YTi2S4I [P4/mmm] was studied in PBEsol, where its lattice constant a equals 4.657 Å, its lattice constant c equals 9.058 Å, its density equals 3.717 g/cm³, its mean distance to the nearest neighbour equals 2.447 Å and its shortest distance between two atoms equals 2.334 Å.
Within r2SCAN, Ag₅Pb₂O₆ [#162] is found to have a lattice constant a of 5.946 Å and a lattice constant c of 6.468 Å. Measurements on it find a = 5.932, c = 6.41 Å.
Within r2SCAN, CoNiSi₄ [#166] is found to have a lattice constant a of 3.768 Å and a lattice constant c of 18.50 Å.
A Mo atom occupying a W lattice site (MoW) in WAl₄ [#87] (substituted fraction x = 1/5) was studied in PBE, where its lattice constant a equals 6.568 Å, its lattice constant c equals 3.573 Å, its mean distance from the doped site to its 12 nearest neighbours equals 2.789 Å and its change in volume per atom equals -0.033 %.
Within PBE, CuPt-ordered GaP₀.₅As₀.₅ [#160] is found to have a lattice constant a of 3.982 Å, a lattice constant c of 19.45 Å, a density of 4.577 g/cm³, a mean distance to the nearest neighbour of 2.411 Å and a mean distance from Ga to its 4 nearest neighbours of 2.436 Å.
CuAl₃ [#12] was studied in PBEsol, where its lattice constant a equals 9.008 Å, its lattice constant b equals 2.787 Å, its lattice constant c equals 4.772 Å, its density equals 4.088 g/cm³, its mean distance to the nearest neighbour equals 2.648 Å and its β of the conventional cell equals 101.6 °.
Te substituting for Se (site 1 of 3) in SnSSe [Cm] (1 in 9) was studied in PBE+D3(BJ), where its lattice constant a equals 13.58 Å, its lattice constant b equals 3.770 Å, its lattice constant c equals 8.791 Å, its mean distance from the doped site to its 3 nearest neighbours equals 2.880 Å and its change in volume per atom equals 1.395 %.
Cl substituting for S (site 2 of 2) in SnPtS2Se2 [P3m1] (1 in 8) was studied in PBE+D3(BJ), where its lattice constant a equals 3.723 Å, its lattice constant c equals 11.14 Å, its mean distance from the doped site to its 3 nearest neighbours equals 2.769 Å and its change in volume per atom equals 1.473 %.
Within PBEsol, Tl substituting for Pb (8-fold site) in Pb3ZrTi2O9 [Pm] (1 in 6) is found to have a lattice constant a of 5.776 Å, a lattice constant b of 3.957 Å, a lattice constant c of 8.942 Å, a mean distance from the doped site to its 8 nearest neighbours of 2.714 Å and a change in volume per atom of -0.393 %.
MgCdHgTe3 [Imm2] was studied in r2SCAN, where its lattice constant a equals 4.636 Å, its lattice constant b equals 4.636 Å, its lattice constant c equals 19.45 Å, its density equals 5.721 g/cm³, its mean distance to the nearest neighbour equals 2.818 Å and its shortest distance between two atoms equals 2.794 Å.
Re substituting for Mo in WMoS4 [P-6m2] (1 in 4) was studied in PBE+D3(BJ), where its lattice constant a equals 3.149 Å, its lattice constant c equals 12.06 Å, its mean distance from the doped site to its 6 nearest neighbours equals 2.389 Å and its change in volume per atom equals -0.477 %.
Within r2SCAN, a S atom occupying a Se lattice site (SSe) (site 5 of 5) in ordered Cd₀.₂Zn₀.₈Se [#8] (substituted fraction x = 1/15) is found to have a lattice constant a of 7.020 Å, a lattice constant b of 4.053 Å, a lattice constant c of 16.80 Å, a mean distance from the doped site to its 4 nearest neighbours of 2.464 Å and a change in volume per atom of -0.929 %.